DFT results

breakdown of CNH already adsorbed on Co/Si-terminated CoSi(100) into NH* and adsorbed C by harmonic transition-state theory on r2SCAN+rVV10//rev-vdW-DF2 (remark: the same calculation in rev-vdW-DF2 missed its lab check on barriers; the surface itself rearranges; the slab's lower magnetic state isn't used) → log10 of the reverse rate constant in s⁻¹ at 300 °C, per site at unit coverages 3.7
wurtzite AlN (P63mc), Mg on Al's site next to interstitial H, in its lowest form at each charge by r2SCAN meta-GGA (remark: the pair may not be bound; not checked against measurements) → relaxation volume of the defect with charge -2, electron chemical potential at the VBM 9.2 Å3, relaxation volume ΔV_rel of the -2 charge state, Fermi energy at the conduction band edge -4.3 Å3, slope of defect formation energy vs. (001) biaxial tensile strain, charge state -2, Fermi level at VBM -361 meV/%, rate of change of the formation energy with uniaxial-stress tensile strain along [100], q = -2, Fermi energy at the valence band edge, lowest value over orientations -133 meV/%, formation energy change per unit tensile strain under [100] uniaxial stress, highest value over orientations, q = -2, EF at the valence band maximum -126 meV/%
(112)[1-10] symmetric tilt grain boundary in θ-CuAl2 doped with interstitial oxygen, with 1.21 solute atoms per square nanometre by r2SCAN meta-GGA (remark: may include another fault beside the boundary; a lower structure may exist) → nearest-neighbour O–Al spacing (minimum) 1.77 Å, Δδn (normal expansion, relative to clean GB) 0.06 Å
amorphous mixed oxide of indium, gallium and zinc in the atomic proportions 4:1:1, H atom (neighbours Zn at 1.73 Å (which has 4 O); nearest O at 2.21 and 2.54 Å) at interstitial H (charge 0; as H on metal; nearest metals Zn at 1.7 Å, In at 2.7 Å, In at 2.7 Å, In at 2.8 Å and In at 3.0 Å) by r2SCAN meta-GGA (remark: a learned potential made the glass; this form is never the stable one in HSE06) → isotropic hyperfine coupling a_iso(¹H) 844 MHz, A_min(¹H) (hyperfine principal value of smallest magnitude) 843 MHz, ¹H hyperfine interaction along the principal axis of second-strongest coupling 844 MHz, ¹H A-tensor principal value (largest by absolute value) 844 MHz